## intermetallic Ni₂Pd₃ (No. 164), u: 3.0, j: 0.4, double counting: fixed, bands: r2scan, kelvin: 600
r²SCAN+DMFT at 600 K with U = 3 eV, J = 0.4 eV and a fixed double counting, paramagnetic results
paramagnetic DMFT band gap: 0.0 eV
mass enhancement m*/m from DFT+DMFT: 1.40
electronic specific heat coefficient γ per formula unit from dynamical mean-field theory: 46.1 mJ/(mol K²)
maximum single-axis long-lived local moment of the paramagnetic phase from DMFT: 0.40 Bohr magnetons
maximum root-mean-square z component of the instantaneous local moment in DMFT: 1.04 Bohr magnetons

## Ti₄CrFeC₄H₂ (No. 99), double counting: fixed, bands: r2scan, kelvin: 600
r²SCAN+DMFT at 600 K with a fixed double counting, paramagnetic results
paramagnetic DMFT band gap: 0.0 eV
maximum single-axis long-lived local moment of the paramagnetic phase from DMFT: 1.38 Bohr magnetons
maximum root-mean-square z component of the instantaneous local moment in DMFT: 2.48 Bohr magnetons

## NiPd6Sb (P4/nmm), double counting: fixed, bands: r2scan, kelvin: 600
r²SCAN+DMFT at 600 K with a fixed double counting, paramagnetic results
paramagnetic DMFT band gap: 0.0 eV
maximum single-axis long-lived local moment of the paramagnetic phase from DMFT: 0.63 Bohr magnetons
maximum root-mean-square z component of the instantaneous local moment in DMFT: 1.05 Bohr magnetons

## HfLi₂N₈Sc₄V₂ (No. 156), double counting: fixed, bands: pbesol, kelvin: 600
PBEsol+DMFT at 600 K with a fixed double counting, paramagnetic results
paramagnetic DMFT band gap: 0.0 eV
mass enhancement m*/m from DFT+DMFT: 1.96
electronic specific heat coefficient γ per formula unit from dynamical mean-field theory: 23.7 mJ/(mol K²)
maximum single-axis long-lived local moment of the paramagnetic phase from DMFT: 0.88 Bohr magnetons
maximum root-mean-square z component of the instantaneous local moment in DMFT: 1.92 Bohr magnetons

## Fe4AlGeSi3 (P4mm), double counting: fixed, bands: r2scan, kelvin: 600
r²SCAN+DMFT at 600 K with a fixed double counting, paramagnetic results
paramagnetic DMFT band gap: 0.0 eV
mass enhancement m*/m from DFT+DMFT: 1.22
electronic specific heat coefficient γ per formula unit from dynamical mean-field theory: 4.1 mJ/(mol K²)
maximum single-axis long-lived local moment of the paramagnetic phase from DMFT: 0.09 Bohr magnetons
maximum root-mean-square z component of the instantaneous local moment in DMFT: 1.59 Bohr magnetons

## titanium manganese copper oxide (Ti₃Mn₂CuO) (No. 227), double counting: fixed, bands: pbesol, kelvin: 600
PBEsol+DMFT at 600 K with a fixed double counting, paramagnetic results
paramagnetic DMFT band gap: 0.0 eV
mass enhancement m*/m from DFT+DMFT: 2.59
electronic specific heat coefficient γ per formula unit from dynamical mean-field theory: 42.9 mJ/(mol K²)
DMFT local moment m_loc on long timescales: 1.91 Bohr magnetons
DMFT instantaneous local magnetic moment: 2.74 Bohr magnetons

## ruthenium niobium oxide (RuNb₃O₁₀) (No. 139), double counting: following, bands: pbesol, kelvin: 600
PBEsol+DMFT at 600 K, paramagnetic results
paramagnetic DMFT band gap: 0.0 eV
mass enhancement m*/m from DFT+DMFT: 1.49
electronic specific heat coefficient γ per formula unit from dynamical mean-field theory: 22.7 mJ/(mol K²)
maximum single-axis long-lived local moment of the paramagnetic phase from DMFT: 0.67 Bohr magnetons
maximum root-mean-square z component of the instantaneous local moment in DMFT: 1.74 Bohr magnetons

## calcium iron rhodium arsenide (Ca₂Fe₃RhAs₄) (No. 132), double counting: fixed, bands: r2scan, kelvin: 600
r²SCAN+DMFT at 600 K with a fixed double counting, paramagnetic results
paramagnetic DMFT band gap: 0.0 eV
maximum single-axis long-lived local moment of the paramagnetic phase from DMFT: 0.71 Bohr magnetons
maximum root-mean-square z component of the instantaneous local moment in DMFT: 1.98 Bohr magnetons

## Nb3Mn3GeSiB (P-6), double counting: fixed, bands: pbesol, kelvin: 600
PBEsol+DMFT at 600 K with a fixed double counting, paramagnetic results
paramagnetic DMFT band gap: 0.0 eV
mass enhancement m*/m from DFT+DMFT: 1.55
electronic specific heat coefficient γ per formula unit from dynamical mean-field theory: 17.7 mJ/(mol K²)
maximum single-axis long-lived local moment of the paramagnetic phase from DMFT: 0.49 Bohr magnetons
maximum root-mean-square z component of the instantaneous local moment in DMFT: 2.05 Bohr magnetons

## niobium technetium oxide (Nb₄Tc₂O₁₅) (No. 15), double counting: following, bands: r2scan, kelvin: 600
r²SCAN+DMFT at 600 K, paramagnetic results
paramagnetic DMFT band gap: 0.0 eV
mass enhancement m*/m from DFT+DMFT: 1.36
electronic specific heat coefficient γ per formula unit from dynamical mean-field theory: 14.7 mJ/(mol K²)
maximum single-axis long-lived local moment of the paramagnetic phase from DMFT: 0.36 Bohr magnetons
maximum root-mean-square z component of the instantaneous local moment in DMFT: 1.78 Bohr magnetons

## intermetallic FeRu (No. 194), double counting: fixed, bands: r2scan, kelvin: 600
r²SCAN+DMFT at 600 K with a fixed double counting, paramagnetic results
paramagnetic DMFT band gap: 0.0 eV
maximum single-axis long-lived local moment of the paramagnetic phase from DMFT: 0.60 Bohr magnetons
maximum root-mean-square z component of the instantaneous local moment in DMFT: 1.98 Bohr magnetons

## NiMo3Te4 (P-1), double counting: fixed, bands: r2scan, kelvin: 600
r²SCAN+DMFT at 600 K with a fixed double counting, paramagnetic results
paramagnetic DMFT band gap: 0.0 eV
mass enhancement m*/m from DFT+DMFT: 1.29
electronic specific heat coefficient γ per formula unit from dynamical mean-field theory: 8.1 mJ/(mol K²)
maximum single-axis long-lived local moment of the paramagnetic phase from DMFT: 0.17 Bohr magnetons
maximum root-mean-square z component of the instantaneous local moment in DMFT: 1.71 Bohr magnetons